DFT results

With r2SCAN, we obtain for TiZr2Ta5Si4 [Cmm2] ([010] axis strained uniaxially by -1%) a density of states N(E) averaged over approximately EF ± 0.4 eV of 0.551 states/eV per atom, a total energy per atom referenced to zero strain of 1.462 meV/atom and an applied uniaxial stress (σ > 0 for tension) of -2.996 GPa.

With LDA, we obtain for PdS2 (palladium disulfide) [Pbca] a density of states N(E) averaged over approximately EF ± 0.4 eV of 0.202 states/eV per atom.

Calculations on Nb3SnS8 [P-4m2] with PBEsol (remark: doubtful) yield a density of states N(E) averaged over approximately EF ± 0.4 eV of 0.699 states/eV per atom.

With PBE+D3(BJ), we obtain for WMo2ReS8 [P3m1] (+4.5% shear strain between [1-100] and [11-20]) a density of states N(E) averaged over approximately EF ± 0.4 eV of 0.257 states/eV per atom, a total energy per atom referenced to zero strain of 8.488 meV/atom and a shear stress of 3.436 GPa.

Calculations on Nb5TiC3B3 [P3m1] (7.5 GPa) with BLYP yield a density of states N(E) averaged over approximately EF ± 0.4 eV of 0.347 states/eV per atom.

With LDA, we obtain for Co3Ni2Si10 [C2/m] a density of states N(E) averaged over approximately EF ± 0.4 eV of 0.214 states/eV per atom.

With WC, we obtain for RuCoPd2Si8 [P2/m] (at 2.5 GPa) a density of states N(E) averaged over approximately EF ± 0.4 eV of 0.281 states/eV per atom.

With PBE, we obtain for RuCoIrPdSi8 [Pmm2] a density of states N(E) averaged over approximately EF ± 0.4 eV of 0.318 states/eV per atom.

With LAK, we obtain for ordered Ta0.75Nb0.25Ni2 [P3m1] a density of states N(E) averaged over approximately EF ± 0.4 eV of 1.187 states/eV per atom.

With WC, we obtain for Hf5N5O2 [C2/m] a density of states N(E) averaged over approximately EF ± 0.4 eV of 0.111 states/eV per atom.

Calculations on In4Ga2As3Sb3 [Amm2] (at 3 GPa) with PBE+D4 yield a density of states N(E) averaged over approximately EF ± 0.4 eV of 0.315 states/eV per atom.

With r2SCAN, we obtain for NaMg14Nb [P-6m2] (-1.5% biaxial strain in the (11-20) plane) a density of states N(E) averaged over approximately EF ± 0.4 eV of 0.489 states/eV per atom.

With LAK, we obtain for Rh2Al5 [P63/mmc] a density of states N(E) averaged over approximately EF ± 0.4 eV of 0.149 states/eV per atom.

Calculations on LiPdGa2 [Fm-3m] with AM05 yield a density of states N(E) averaged over approximately EF ± 0.4 eV of 0.246 states/eV per atom.

Calculations on Co2Ni3Si10 [R-3m] (under uniaxial strain of +1.5% in the [0001] direction, other dimensions fixed) with PBEsol yield a density of states N(E) averaged over approximately EF ± 0.4 eV of 0.196 states/eV per atom, a total energy per atom referenced to zero strain of 2.665 meV/atom and an applied uniaxial stress (σ > 0 for tension) of 4.460 GPa.

Calculations on Ti5MoN6 [C2/m] ([001] axis strained uniaxially by -3.6%) with LDA yield a density of states N(E) averaged over approximately EF ± 0.4 eV of 0.439 states/eV per atom.

Calculations on Hf5NbN6 [P-3m1] with WC yield a density of states N(E) averaged over approximately EF ± 0.4 eV of 0.318 states/eV per atom.

Calculations on L12 Fe3Pd [Pm-3m] (ferromagnetic configuration) with PBEsol yield a density of states N(E) averaged over approximately EF ± 0.4 eV of 1.118 states/eV per atom, a spin polarisation near the Fermi level of -50.41 % and a largest atomic spin magnetic moment of 2.630 Bohr magnetons.

With PBEsol, we obtain for AlB12C2 [R-3m] a density of states N(E) averaged over approximately EF ± 0.4 eV of 0.134 states/eV per atom.

Calculations on cubic silicon diphosphide with PBE+D3(BJ) yield a density of states N(E) averaged over approximately EF ± 0.4 eV of 0.118 states/eV per atom.

Calculations on H2InFeSe4 [Pm] with LDA yield a density of states N(E) averaged over approximately EF ± 0.4 eV of 0.422 states/eV per atom.

With PBEsol, we obtain for Hf3SiNb2N6 [P-3m1] a density of states N(E) averaged over approximately EF ± 0.4 eV of 0.338 states/eV per atom.

With PBEsol, we obtain for TaSiC2 [Pm] a density of states N(E) averaged over approximately EF ± 0.4 eV of 0.346 states/eV per atom.

With PBEsol, we obtain for MnFeNiO4 [Imma] (+1.6% uniaxial strain along [100]) a density of states N(E) averaged over approximately EF ± 0.4 eV of 0.338 states/eV per atom, a spin polarisation near the Fermi level of 73.64 %, a largest atomic spin magnetic moment of 3.155 Bohr magnetons, a total energy per atom referenced to zero strain of 1.118 meV/atom and an applied uniaxial stress (σ > 0 for tension) of 2.541 GPa.